Formula, System, Method, Remark, Result
"GaN(10-10), with one NH2 on each top Ga and one H on each top N", "reaction N-H* + Ga(NMe2)3 → N-Ga(NMe2)2* + HNMe2 (first ligand exchange), 0.99 nm² cell", ωB97M-V//r2SCAN+rVV10, r2SCAN+rVV10 missed its lab check on barriers, activation barrier (from the adsorbed state) 0.95 eV; transition-state energy (relative to the separated reactants) -0.42 eV; reverse barrier (from the adsorbed products) 0.37 eV
"the second intermediate in the aqueous cleavage of the Si-C bond of SiF3-CH=CH2 (a cluster model of a low-k film, as made or after a plasma) by water", "3 further explicit waters, in pure water, associative path; at this point: adduct", ωB97M-V/SMD//B3LYP-D4, -, Si-C Wiberg bond order (bond to the leaving group) 0.75; intrinsic atomic orbital charge on the central Si 1.90 e; intrinsic atomic orbital charge on the leaving C -0.62 e; Si-O Wiberg bond order (new bond) 0.65
the aqueous cleavage of the Ge-O bond of Ge(OH)F2-OSiH3 (a cluster model of SiGe's oxide) by HF2⁻, "3 further explicit waters, etchant at 1 mol/L, associative path", ωB97M-V/SMD//B3LYP-D4, this method missed its lab check, Gibbs energy of the product complex relative to the separated reactants (25 °C) -54.1 kJ/mol
non-crystalline In–Ga–Zn oxide with [In]:[Ga]:[Zn] = 2:1:3, "O atom (bonded to 3 In and 1 Ga at 1.88 to 2.37 Å), quenched structure 4, no defects", LAK on r2SCAN geometries, "such values missed their lab check; a learned potential made the glass; the sign means little, as η is near 1", quadrupole coupling C_Q of ¹⁷O 2.04 MHz